Calculated properties

Within r2SCAN, SrBiVO<sub>5</sub> (space group P-1) is found to have an electron density of states mass of 5.6 m_e, an effective density of conduction states at 300 K of 3.3e+20 per cm³, a distance to the next conduction band of 0.18 eV, a hole mass of 2.4 m_e, a hole density of states mass of 3.0 m_e and an effective density of valence states at 300 K of 1.3e+20 per cm³.
Within r2SCAN+U, CsCeSn<sub>2</sub>Cl<sub>8</sub> (space group P-1) is found to have an electron density of states mass of 18 m_e, an effective density of conduction states at 300 K of 1.9e+21 per cm³, a distance to the next conduction band of its spin of 0.01 eV, a distance to the conduction bottom of the other spin of 0.78 eV, a hole density of states mass of 20 m_e and an effective density of valence states at 300 K of 2.3e+21 per cm³.
Within r2SCAN+rVV10, Rb<sub>2</sub>NaPaTe<sub>4</sub> (space group P2/m) is found to have an electron density of states mass of 17 m_e, an effective density of conduction states at 300 K of 1.7e+21 per cm³, a distance to the next conduction band of 0.00 eV, a hole mass of 2.1 m_e, a hole density of states mass of 3.2 m_e and an effective density of valence states at 300 K of 1.5e+20 per cm³.
C<sub>18</sub>H<sub>10</sub>N<sub>2</sub>S<sub>2</sub> (space group Pmn2<sub>1</sub>) was studied in r2SCAN+rVV10, where its electron density of states mass equals 7.3 m_e, its effective density of conduction states at 300 K equals 5e+20 per cm³, its distance to the next conduction band equals 0.00 eV, its hole mass equals 19 m_e, its hole density of states mass equals 12 m_e and its effective density of valence states at 300 K equals 1.1e+21 per cm³.